Simulation summary

- α-cristobalite SiO2(101) surface with 4.9 single silanol groups per nm², band of the rock of CH3 bonded to Si (the higher in wavenumber of 2 such; 2 modes per cell) at the reacting site after the step O-H* + SiMe2(NMe2)2 → O-SiMe2(NMe2)* + HNMe2, 1.6 nm² cell: rev-vdW-DF2 (remark: not checked against measurements; the product may have lower forms) absolute IR intensity A per cell (E-field perpendicular to the surface) 24 km/mol
- Ge(100)-(2×1):H,SH (one of each per dimer, SH at the same end of every dimer in a row), band of the antisymmetric C-H stretch of CH3 bonded to N (the higher in wavenumber of 2 such; 3 modes per cell) at the reacting site after the step S-H* + Hf(NMe2)4 → S-Hf(NMe2)3* + HNMe2, 1.3 nm² cell: r2SCAN+rVV10 (remark: not checked against measurements; the product may have lower forms) absolute IR intensity A per cell (E-field perpendicular to the surface) 3.4 km/mol
- Si(100)-(2×1), with one H on each dimer atom, band of the C-H stretch of CH2 bonded to C and N (the higher in wavenumber of 2 such; 2 modes per cell) at the reacting site after the step Si-H* + Hf(NEtMe)4 → Si-Hf(NEtMe)3* + HNEtMe, 1.2 nm² cell: rev-vdW-DF2 (remark: not checked against measurements; the product may have lower forms) absolute IR intensity A per cell (E-field perpendicular to the surface) 2.0 km/mol
- a-InGaZnO4 surface at a coverage of 6.9 OH/nm², band of the bend of OH bonded to Ga and In (the higher in wavenumber of 2 such; one mode per cell) at the reacting site after the step O-H* + O-Si(SiCl3)Cl2* → (O)2Si(SiCl3)Cl* + HCl (earlier: Si2Cl6 binds at O-H and loses Cl as HCl; SiCl3 = trichlorosilyl), 1.2 nm² cell: DFT-PBEsol (remark: not checked against measurements; one small patch, and a learned potential made the glass; another conformer than in r2SCAN+rVV10; a dipole slope is far from the other methods'; the product may have lower forms; rough, from few k-points) sum of the two in-plane components of the infrared intensity per cell 35 km/mol
- bare ruthenium (0001) substrate, band of the antisymmetric deformation of CH3 bonded to three Ru (2 modes per cell) at the reacting site after the step InMe3 → InMe2* + Me*, 1.0 nm² cell: DFT-PBEsol (remark: not checked against measurements; the product may have lower forms) absolute IR intensity A per cell (E-field perpendicular to the surface) 0.0 km/mol
- (0001) surface of β-Si3N4 bearing 6.0 NH2 and 6.0 NH per square nanometer, band of the skeletal bend at Ru bonded to six C and N (mixed with the skeletal bend at C bonded to O and Ru; skeletal bend at CH bonded to two C and Ru; one mode per cell) at the reacting site after the step Ru(chd)(CO)3 → Ru(chd)(CO)2* + CO (chd = 1,3-cyclohexadiene), 1.5 nm² cell: DFT-PBEsol (remark: not checked against measurements; the product may have lower forms; less sure, as it couples to atoms that were held) absolute IR intensity A per cell (E-field perpendicular to the surface) 17 km/mol